When an O atom (bonded to 1 In, 1 Ga and 1 Zn; to 2 Ga and 1 Zn without the defect; 3.78 Å from the defect) at an O vacancy (charge +2; the missing O was bonded to 3 In and 1 Zn; nearest metals In at 2.2 Å, In at 2.4 Å, In at 2.8 Å, In at 3.3 Å and Zn at 3.5 Å) in reduced-density amorphous InGaZnO4 (ρ = 5.53 g cm⁻³) is calculated with r2SCAN (remark: not checked against measurements; a learned potential made the glass; includes a lasting rearrangement of the glass; without the cell's charged background, about 0.2 eV higher per unit of positive charge; with the core hole its sign may differ), the initial-state O 1s core-level binding energy shift relative to the O average in the defect-free film is -0.17 eV and the change in the atom's initial-state O 1s binding energy on introducing the defect is 0.11 eV.
When an O atom (bonded to 3 In and 1 Ga; 2.97 Å from the defect) at interstitial H (charge -1; as a hydroxyl; nearest metals In at 2.6 Å, In at 2.7 Å, In at 2.7 Å, In at 2.8 Å and In at 2.9 Å) in amorphous In-Ga-Zn oxide (In:Ga:Zn = 10:1:1) is calculated with r2SCAN (remark: not checked against measurements; a learned potential made the glass; it may ionize in a larger cell; metals trap two of the electrons, and in HSE06 such forms are almost never as stable as charge +1; without the cell's charged background, about 0.2 eV higher per unit of positive charge; with the core hole its sign may differ), the initial-state O 1s core-level binding energy shift relative to the O average in the defect-free film is 0.15 eV and the change in the atom's initial-state O 1s binding energy on introducing the defect is -0.02 eV.
We ran r2SCAN on an O atom (bonded to 2 In and 2 Ga; 3.99 Å from the defect) at an O vacancy (charge 0; the missing O was bonded to 2 In and 1 Ga; nearest metals In at 2.2 Å, In at 2.3 Å, Ga at 2.9 Å, In at 3.0 Å and Zn at 3.4 Å) in amorphous oxide with a metal composition of In:Ga:Zn = 2:3:1 (remark: not checked against measurements; a learned potential made the glass; it may ionize in a larger cell; with the core hole its sign may differ) and found that its initial-state O 1s core-level binding energy shift relative to the O average in the defect-free film is 0.35 eV and its change in the atom's initial-state O 1s binding energy on introducing the defect is 0.14 eV.
We ran r2SCAN on an O atom (bonded to 3 In and 1 Ga; 3.84 Å from the defect) at interstitial H (charge -1; as H on metal; nearest metals Ga at 1.6 Å, In at 2.1 Å, Ga at 2.9 Å, Ga at 3.3 Å and Ga at 3.7 Å) in amorphous oxide with a metal composition of In:Ga:Zn = 2:1:1 (remark: not checked against measurements; a learned potential made the glass; usually not the lowest form at this charge; includes a lasting rearrangement of the glass; without the cell's charged background, about 0.2 eV higher per unit of positive charge; with the core hole its sign may differ) and found that its initial-state O 1s core-level binding energy shift relative to the O average in the defect-free film is 0.43 eV and its change in the atom's initial-state O 1s binding energy on introducing the defect is -0.03 eV.
We ran r2SCAN on an O atom (bonded to 2 In and 2 Zn; 3.91 Å from the defect) at interstitial H (charge -1; as H on metal; nearest metals In at 1.9 Å, In at 1.9 Å, Ga at 2.8 Å, Ga at 2.9 Å and In at 3.2 Å) in amorphous oxide with a metal composition of In:Ga:Zn = 4:2:3 (remark: not checked against measurements; a learned potential made the glass; usually not the lowest form at this charge; without the cell's charged background, about 0.2 eV higher per unit of positive charge; with the core hole its sign may differ) and found that its initial-state O 1s core-level binding energy shift relative to the O average in the defect-free film is -0.21 eV and its change in the atom's initial-state O 1s binding energy on introducing the defect is -0.37 eV.
We ran r2SCAN on an O atom (bonded to 2 In and 1 Ga; 1.66 Å from the defect) at interstitial H (charge -1; as a hydroxyl; nearest metals Ga at 2.4 Å, In at 2.6 Å, In at 2.6 Å, In at 2.6 Å and In at 2.9 Å) in amorphous oxide with a metal composition of In:Ga:Zn = 2:2:1 (remark: not checked against measurements; a learned potential made the glass; it may ionize in a larger cell; metals trap two of the electrons, and in HSE06 such forms are almost never as stable as charge +1; without the cell's charged background, about 0.2 eV higher per unit of positive charge; with the core hole its sign may differ) and found that its initial-state O 1s core-level binding energy shift relative to the O average in the defect-free film is -0.33 eV and its change in the atom's initial-state O 1s binding energy on introducing the defect is 0.08 eV.
We ran r2SCAN on an O atom (bonded to 1 In and 2 Ga; 3.31 Å from the defect) at an O vacancy (charge +2; the missing O was bonded to 2 In and 2 Ga; nearest metals Ga at 2.2 Å, In at 2.6 Å, In at 2.7 Å, Ga at 2.7 Å and Ga at 3.4 Å) in amorphous In-Ga oxide (In:Ga = 2:1) (remark: not checked against measurements; a learned potential made the glass; without the cell's charged background, about 0.2 eV higher per unit of positive charge; with the core hole its sign may differ) and found that its initial-state O 1s core-level binding energy shift relative to the O average in the defect-free film is -0.54 eV and its change in the atom's initial-state O 1s binding energy on introducing the defect is 0.04 eV.
We ran r2SCAN on an O atom (neighbours Ga at 1.89 Å (which has 4 O), Ga at 1.90 Å (3 O), Zn at 2.05 Å (4 O), Zn at 2.37 Å (4 O); 2.36 Å from the defect) at an O vacancy (charge 0; the missing O was bonded to 1 In, 1 Ga and 2 Zn; nearest metals Ga at 1.7 Å, In at 1.9 Å, Zn at 2.4 Å, Zn at 2.9 Å and Zn at 2.9 Å) in amorphous In-Ga-Zn oxide (In:Ga:Zn = 3:1:2) (remark: not checked against measurements; a learned potential made the glass; includes a lasting rearrangement of the glass; with the core hole its sign may differ) and found that its initial-state O 1s core-level binding energy shift relative to the O average in the defect-free film is 0.64 eV and its change in the atom's initial-state O 1s binding energy on introducing the defect is 0.81 eV.
When an O atom (neighbours Ga at 1.86 Å (which has 4 O), Zn at 1.92 Å (3 O), Zn at 2.13 Å (4 O), In at 2.29 Å (6 O); 2.5 Å from the defect) at an O vacancy (charge +2; the missing O was bonded to 1 Ga and 3 Zn; nearest metals Zn at 2.2 Å, Ga at 2.5 Å, Zn at 2.6 Å, Zn at 2.7 Å and Zn at 3.4 Å) in amorphous oxide with a metal composition of In:Ga:Zn = 1:3:6 is calculated with r2SCAN (remark: not checked against measurements; a learned potential made the glass; without the cell's charged background, about 0.2 eV higher per unit of positive charge; with the core hole its sign may differ), the initial-state O 1s core-level binding energy shift relative to the O average in the defect-free film is 0.96 eV and the change in the atom's initial-state O 1s binding energy on introducing the defect is 0.87 eV.
When an O atom (of a hydroxyl; neighbours In at 2.20 Å (which has 5 O), In at 2.21 Å (6 O), In at 2.38 Å (6 O); H at 1.009 Å; 1.01 Å from the defect) at interstitial H (charge +1; as a hydroxyl; nearest metals In at 2.6 Å, In at 2.6 Å, In at 2.8 Å, In at 2.9 Å and In at 3.1 Å) in amorphous oxide with a metal composition of In:Ga:Zn = 3:1:1 is calculated with r2SCAN (remark: not checked against measurements; a learned potential made the glass; without the cell's charged background, about 0.2 eV higher per unit of positive charge; with the core hole its sign may differ), the initial-state O 1s core-level binding energy shift relative to the O average in the defect-free film is 1.12 eV and the change in the atom's initial-state O 1s binding energy on introducing the defect is 1.51 eV.
When an O atom (bonded to 1 Ga and 2 Zn; 3.26 Å from the defect) at an O vacancy holding one H (charge -1; as H on metal; the missing O was bonded to 1 Ga and 3 Zn; nearest metals Zn at 1.7 Å, Zn at 1.8 Å, Zn at 2.3 Å, Ga at 2.8 Å and In at 3.5 Å) in amorphous In-Ga-Zn oxide (In:Ga:Zn = 1:2:1) is calculated with r2SCAN (remark: not checked against measurements; a learned potential made the glass; metals trap two of the electrons, and in HSE06 such forms are almost never as stable as charge +1; without the cell's charged background, about 0.2 eV higher per unit of positive charge; with the core hole its sign may differ), the initial-state O 1s core-level binding energy shift relative to the O average in the defect-free film is -0.66 eV and the change in the atom's initial-state O 1s binding energy on introducing the defect is -0.02 eV.
We ran r2SCAN on an O atom (bonded to 2 In and 1 Ga; 3.28 Å from the defect) at an O vacancy (charge 0; the missing O was bonded to 2 In, 1 Ga and 1 Zn; nearest metals Zn at 1.5 Å, In at 1.9 Å, Ga at 2.5 Å, In at 2.6 Å and Zn at 3.1 Å) in amorphous oxide with a metal composition of In:Ga:Zn = 2:1:2 (remark: not checked against measurements; a learned potential made the glass; with the core hole its sign may differ) and found that its initial-state O 1s core-level binding energy shift relative to the O average in the defect-free film is -0.38 eV and its change in the atom's initial-state O 1s binding energy on introducing the defect is 0.08 eV.
When an O atom (bonded to 2 In and 2 Zn; 3.01 Å from the defect) at interstitial H (charge -1; as a hydroxyl; nearest metals Zn at 2.3 Å, In at 2.5 Å, In at 2.6 Å, In at 2.8 Å and In at 2.8 Å) in amorphous In-Zn oxide (In:Zn = 1:1) is calculated with r2SCAN (remark: not checked against measurements; a learned potential made the glass; metals trap two of the electrons, and in HSE06 such forms are almost never as stable as charge +1; includes a lasting rearrangement of the glass; without the cell's charged background, about 0.2 eV higher per unit of positive charge; with the core hole its sign may differ), the initial-state O 1s core-level binding energy shift relative to the O average in the defect-free film is -0.40 eV and the change in the atom's initial-state O 1s binding energy on introducing the defect is -0.32 eV.
When an O atom (bonded to 2 In, 1 Ga and 1 Zn; 3.23 Å from the defect) at an O vacancy (charge 0; the missing O was bonded to 1 In and 2 Ga; nearest metals Ga at 1.4 Å, In at 1.9 Å, Ga at 2.0 Å, In at 3.5 Å and In at 3.6 Å) in amorphous oxide with a metal composition of In:Ga:Zn = 4:1:1 is calculated with r2SCAN (remark: not checked against measurements; a learned potential made the glass; with the core hole its sign may differ), the initial-state O 1s core-level binding energy shift relative to the O average in the defect-free film is 0.59 eV and the change in the atom's initial-state O 1s binding energy on introducing the defect is 0.20 eV.
When an O atom (bonded to 4 In; 3.31 Å from the defect) at interstitial H (charge -1; as H on metal; nearest metals Zn at 1.6 Å, In at 2.3 Å, In at 2.5 Å, Zn at 2.8 Å and In at 3.1 Å) in non-crystalline In-Zn oxide of metal composition In:Zn = 1:2 is calculated with r2SCAN (remark: not checked against measurements; a learned potential made the glass; the structure isn't a minimum in HSE06; usually not the lowest form at this charge; includes a lasting rearrangement of the glass; without the cell's charged background, about 0.2 eV higher per unit of positive charge; with the core hole its sign may differ), the initial-state O 1s core-level binding energy shift relative to the O average in the defect-free film is -0.24 eV and the change in the atom's initial-state O 1s binding energy on introducing the defect is 0.20 eV.
We ran r2SCAN on an O atom (bonded to 2 In and 2 Zn; 3.98 Å from the defect) at an O vacancy (charge +2; the missing O was bonded to 4 In; nearest metals In at 2.2 Å, In at 2.5 Å, In at 2.6 Å, In at 2.6 Å and Zn at 2.9 Å) in non-crystalline In-Zn oxide of metal composition In:Zn = 1:3 (remark: not checked against measurements; a learned potential made the glass; without the cell's charged background, about 0.2 eV higher per unit of positive charge; with the core hole its sign may differ) and found that its initial-state O 1s core-level binding energy shift relative to the O average in the defect-free film is -0.28 eV and its change in the atom's initial-state O 1s binding energy on introducing the defect is -0.01 eV.
When an O atom (bonded to 1 In and 3 Zn; 2.85 Å from the defect) at interstitial H (charge -1; as H on metal; nearest metals Zn at 1.6 Å, Zn at 1.8 Å, In at 2.9 Å, Zn at 3.0 Å and In at 3.3 Å) in amorphous In-Ga-Zn oxide (In:Ga:Zn = 1:1:4) is calculated with r2SCAN (remark: not checked against measurements; a learned potential made the glass; usually not the lowest form at this charge; without the cell's charged background, about 0.2 eV higher per unit of positive charge; with the core hole its sign may differ), the initial-state O 1s core-level binding energy shift relative to the O average in the defect-free film is -0.14 eV and the change in the atom's initial-state O 1s binding energy on introducing the defect is 0.10 eV.
When an O atom (bonded to 3 In and 1 Zn; 2.33 Å from the defect) at an O vacancy (charge +2; the missing O was bonded to 3 In and 1 Zn; nearest metals Zn at 1.9 Å, In at 2.3 Å, In at 2.6 Å, In at 2.7 Å and In at 3.2 Å) in non-crystalline In-Zn oxide of metal composition In:Zn = 2:1 is calculated with r2SCAN (remark: not checked against measurements; a learned potential made the glass; without the cell's charged background, about 0.2 eV higher per unit of positive charge; with the core hole its sign may differ), the initial-state O 1s core-level binding energy shift relative to the O average in the defect-free film is 0.48 eV and the change in the atom's initial-state O 1s binding energy on introducing the defect is 0.40 eV.
When an O atom (bonded to 2 Ga and 2 Zn; 3.27 Å from the defect) at an O vacancy holding one H (charge -1; as H on metal; the missing O was bonded to 2 Ga and 1 Zn; nearest metals Zn at 1.2 Å, Ga at 1.8 Å, Ga at 2.2 Å, Zn at 3.1 Å and Zn at 3.6 Å) in amorphous oxide with a metal composition of In:Ga:Zn = 1:3:2 is calculated with r2SCAN (remark: not checked against measurements; a learned potential made the glass; metals trap two of the electrons, and in HSE06 such forms are almost never as stable as charge +1; includes a lasting rearrangement of the glass; without the cell's charged background, about 0.2 eV higher per unit of positive charge; with the core hole its sign may differ), the initial-state O 1s core-level binding energy shift relative to the O average in the defect-free film is 0.24 eV and the change in the atom's initial-state O 1s binding energy on introducing the defect is -0.25 eV.
We ran r2SCAN on an O atom (bonded to 3 Ga; to 4 Ga without the defect; 3.78 Å from the defect) at an O vacancy holding two H (charge 0; as two H on metals; the missing O was bonded to 3 Ga; nearest metals Ga at 1.8 Å, Ga at 1.8 Å, Ga at 2.5 Å, Ga at 3.1 Å and Ga at 3.5 Å) in a-Ga2O3 (remark: not checked against measurements; a learned potential made the glass; with the core hole its sign may differ) and found that its initial-state O 1s core-level binding energy shift relative to the O average in the defect-free film is -0.19 eV and its change in the atom's initial-state O 1s binding energy on introducing the defect is 0.23 eV.
We ran r2SCAN on an O atom (bonded to 2 Ga and 1 Zn; 3.74 Å from the defect) at interstitial H (charge -1; as a hydroxyl; nearest metals Ga at 2.5 Å, Ga at 2.5 Å, Zn at 2.6 Å, Zn at 2.7 Å and Ga at 3.1 Å) in non-crystalline Ga-Zn oxide of metal composition Ga:Zn = 2:1 (remark: not checked against measurements; a learned potential made the glass; metals trap two of the electrons, and in HSE06 such forms are almost never as stable as charge +1; includes a lasting rearrangement of the glass; without the cell's charged background, about 0.2 eV higher per unit of positive charge; with the core hole its sign may differ) and found that its initial-state O 1s core-level binding energy shift relative to the O average in the defect-free film is -0.14 eV and its change in the atom's initial-state O 1s binding energy on introducing the defect is 0.02 eV.
When an O atom (bonded to 3 Ga; 2.95 Å from the defect) at an O vacancy holding two H (charge 0; as two H on metals; the missing O was bonded to 3 Ga; nearest metals Ga at 2.0 Å, Ga at 2.0 Å, Ga at 2.5 Å, Ga at 3.2 Å and Ga at 3.6 Å) in non-crystalline In-Ga oxide of metal composition In:Ga = 1:5 is calculated with r2SCAN (remark: not checked against measurements; a learned potential made the glass; with the core hole its sign may differ), the initial-state O 1s core-level binding energy shift relative to the O average in the defect-free film is -0.14 eV and the change in the atom's initial-state O 1s binding energy on introducing the defect is -0.13 eV.
When an O atom (bonded to 3 In and 1 Zn; 3.20 Å from the defect) at an O vacancy holding two H (charge +2; as one H on metal and a hydroxyl; the missing O was bonded to 2 In and 1 Zn; nearest metals In at 2.0 Å, In at 2.1 Å, Zn at 2.3 Å, In at 3.2 Å and Zn at 3.3 Å) in amorphous In-Ga-Zn oxide (In:Ga:Zn = 5:1:3) is calculated with r2SCAN (remark: not checked against measurements; a learned potential made the glass; without the cell's charged background, about 0.2 eV higher per unit of positive charge; with the core hole its sign may differ), the initial-state O 1s core-level binding energy shift relative to the O average in the defect-free film is -0.04 eV and the change in the atom's initial-state O 1s binding energy on introducing the defect is 0.10 eV.
When an O atom (bonded to 3 Ga; 2.31 Å from the defect) at interstitial H (charge -1; as a hydroxyl; nearest metals Ga at 2.3 Å, Zn at 2.4 Å, Ga at 2.7 Å, Ga at 2.8 Å and Zn at 2.9 Å) in non-crystalline Ga-Zn oxide of metal composition Ga:Zn = 1:2 is calculated with r2SCAN (remark: not checked against measurements; a learned potential made the glass; metals trap two of the electrons, and in HSE06 such forms are almost never as stable as charge +1; without the cell's charged background, about 0.2 eV higher per unit of positive charge; with the core hole its sign may differ), the initial-state O 1s core-level binding energy shift relative to the O average in the defect-free film is -0.13 eV and the change in the atom's initial-state O 1s binding energy on introducing the defect is -0.22 eV.